Calculated properties

compound, space group, case, theory, result
Ni₃Sb, "Pmmn, no. 59", "(010) facet, terminated by 2 Ni over NiSb and, on the other side, terminated by NiSb over 2 Ni", DFT (r2SCAN), mean surface energy 1.65 J/m²; mean tensile surface stress averaged over directions 1.7 N/m
tetragonal zircon BiVO4, I41/amd, "neutral V vacancy, V-rich", DFT (r2SCAN), defect formation energy 11.65 eV